First-principles data

ZrMoN₂ in P3̄m1, no. 164 was studied in SevenNet-0 (machine-learned potential), where its incompressibility equals 342 GPa.
Within DFT (PBEsol), Pb₂NCl in R3̄m, no. 166 is found to have a density of states within about 0.2 eV of the Fermi energy of 0.123 states/eV per atom.
Within DFT (PBE), W5GeSi9 in Fmm2 (-2.4% uniaxial strain along [010], other dimensions held) (remark: doubtful: the average over energy may be far from the value at the Fermi level itself, and can even change the other way) is found to have a density of states within about 0.4 eV of the Fermi energy of 0.148 states/eV per atom.
MgCd2Te3 in Imm2 was studied in DFT (PBE), where its CBM effective mass equals 0.11 m_0.